Calculated properties

Formula  Symmetry  Case  Method  Remark  Result  expt.
Bi2O6TiZn  P4/mmm, #123  -  DFT (PBE)  -  formation energy -1.54 eV/atom  -
AlTi  P-6m2, #187  under biaxial strain of -0.8% in the (11-20) plane  DFT (PBEsol)  -  mean atomic volume 16.3 Å³ per atom  -
HfNb2Si4Ti  R3m, #160  -  vdW-DF-cx  -  mean atomic volume 17.2 Å³ per atom  -
LiNbO3  C2/m  -  DFT (PBE)  -  unit cell dimension a 5.090 angstrom; b 9.760 angstrom; c-axis lattice parameter 5.154 angstrom; D_calc 3.889 g/cm3; mean nearest-neighbor separation 1.973 angstrom; cell angle beta (conventional cell) 99.58 °  LiNbO3 (R3c): density = 4.7 g/cm³ (single crystal, Li-deficient)
EuFe2PAs  I4mm  -2.4% uniaxial strain along [100], other dimensions held  SevenNet-0 (machine-learned potential)  -  strain-induced change in total energy 4.561 meV atom⁻¹; uniaxial tensile stress (negative in compression) -3.854 GPa  -
Pb2SSe  -  two-dimensional crystal  DFT (PBEsol)  -  mean nearest-neighbor separation 2.721 angstrom; geometric thickness (center to center of the outermost atoms) 2.774 angstrom; unit cell dimension a 4.250 angstrom; b 4.252 angstrom; Pb-site bond distance averaged over the first neighbor shell 2.919 angstrom  -
In2PSb  R3m, #160  in the In2AsSb lattice  DFT-LDA  -  density of states within about 0.2 eV of the Fermi energy 0.059 states/eV per atom  -
YSn3  Fm-3m  on the lattice of YCd3  rev-vdW-DF2  -  lowest zone-centre optic mode frequency (negative when imaginary) 114.5 cm-1  -
YTaO4  P-4m2  at 16 GPa  DFT (r2SCAN)  -  calculated band gap 2.70 eV  YTaO4 (phase not stated): optical gap = 5.1 eV (undoped, absorption and luminescence spectra)
C3Ge3Si4Sn2  P3m1, #156  -  rev-vdW-DF2  -  density of states within about 0.4 eV of the Fermi energy 0.266 states/eV per atom  -
AlN8Sc3Y4  P2/m, #10  -  HSEsol  -  calculated Eg^dir 1.015 eV  -
PbSSeZn  P3m1, #156  -  DFT (PBEsol)  doubtful: the cell is unstable against strain in DFT  elastic constant C11 75.16 GPa; elastic constant C12 30.56 GPa; elastic constant C13 17.63 GPa; elastic constant C33 47.90 GPa; elastic constant C44 -17.07 GPa  -
Ag3Cu3In2  Pmm2  -  DFT (PBEsol)  doubtful: it includes the strain energy of another functional's geometry  formation energy 0.03 eV/atom  -
Ge2Ni2Y  I4/mmm, #139  -  DFT (PBEsol)  -  density of states within about 0.2 eV of the Fermi energy 0.650 states/eV per atom; polarization-averaged intraband plasma energy 4.827 eV; in-plane Drude plasma frequency 4.331 eV; c-axis unscreened plasma energy 5.691 eV; ⟨ρλ⟩ (orientational average) 11.15 10⁻¹⁶ Ω m²; product of resistivity and electron mean free path in the ab plane 12.51 10⁻¹⁶ Ω m²  -
AlGaIn4P6  Cm, #8  -  rVV10  doubtful: it includes the strain energy of another functional's geometry  formation energy -0.29 eV/atom  -
TaZn2  Fd-3m, #227  [111] axis strained uniaxially by -0.5%  DFT (PBEsol)  -  total DOS at the Fermi energy 0.363 states/eV per atom; strain-induced change in total energy 0.292 meV atom⁻¹; uniaxial tensile stress (negative in compression) -1.305 GPa  -
Au7Cu  C2/m, #12  -  MACE-MPA-0 (machine-learned potential)  -  Hill-averaged shear modulus GH 21.66 GPa; Young's modulus E in the Hill approximation 61.66 GPa  -
Ta2V3C5  P-6m2  on the lattice of Ta2Nb3C5  DFT (PBEsol)  -  mean nearest-neighbor separation 2.237 angstrom; average distance from the V site to its 6 nearest neighbors 2.220 angstrom  -
CeC3O6H3  R3m, #160  under biaxial strain of -2% in the (0001) plane  MACE-MPA-0 (machine-learned potential)  -  strain-induced change in total energy 3.704 meV atom⁻¹; average in-plane stress (tensile positive) -2.902 GPa  -
Ni3PtSi4  Pm, #6  under uniaxial strain of +3% in the [010] direction, other dimensions fixed  DFT (PBE)  -  density of states within about 0.2 eV of the Fermi energy 0.301 states/eV per atom; strain-induced change in total energy 8.223 meV atom⁻¹; uniaxial tensile stress (negative in compression) 6.572 GPa  -
O2PbSn  -  two-dimensional crystal  MS2  -  calculated Eg^dir 2.717 eV  -
Ga3Pd7  C2/m, #12  under biaxial strain of -3% in the (001) plane  PET-OMAD-S (machine-learned potential)  -  mean atomic volume 14.0 Å³ per atom  -
NiCu  Pmmn  +0.75% biaxial strain in the (001) plane  MEAM (force field)  -  strain-induced change in total energy 1.163 meV atom⁻¹; average in-plane stress (tensile positive) 2.132 GPa  -
AgCoGe2  Pmn21, #31  -  PET-OMat-S (machine-learned potential)  -  mean atomic volume 16.9 Å³ per atom  -